Calculated properties

Compound, Symmetry, System, Method, Remark, Result
C, Fd-3m, "B_C-O_C, charge -2, spin 1/2, about C1 symmetry, nucleus: C with 3 C at 1.47 to 1.49 Å, with the most spin", r²SCAN on HSE06 geometries, in a test radical the isotropic part was over 25% off the all-electron value, isotropic ¹³C hyperfine coupling a 223 MHz; axial ¹³C hyperfine coupling b (A∥ = a + 2b) 70.3 MHz
beta-Si3N4, P63/m, "C on Si's site next to Hf on Si's site, charge -3, spin 1/2, about C1 symmetry, nucleus: C with 2 N at 1.38 to 1.42 Å and 1 Si at 1.93 Å, part of the defect and with the most spin", DFT-HSE06, -, isotropic ¹³C hyperfine coupling a 78.1 MHz; axial ¹³C hyperfine coupling b (A∥ = a + 2b) 54.8 MHz; net spin on the atom (in its Voronoi cell) 0.520 electrons; net s spin on the atom (in its PAW sphere) 0.020 electrons; net p spin on the atom (in its PAW sphere) 0.283 electrons